Simulation summary

crystal	space group	system	functional	remark	substitution energy [eV]
mitrofanovite Pt3Te4	-	Lu substituting for Pt (next to 6 Te), on 1 of 21 sublattice sites	DFT (PBEsol)	doubtful	-0.38
Sc5Ge3	P63/mcm	Zr substituting for Sc (8-fold site), 1 in 20	DFT (PBEsol)	-	0.20
alpha-GeTe	#160	Mg substituting for Ge, on 1 of 16 sublattice sites	DFT (PBEsol)	-	-1.32
ordered Cs0.5Na0.5MgSb	#99	Sn substituting for Sb (site 2 of 2), on 1 of 8 sublattice sites	r2SCAN meta-GGA	-	1.73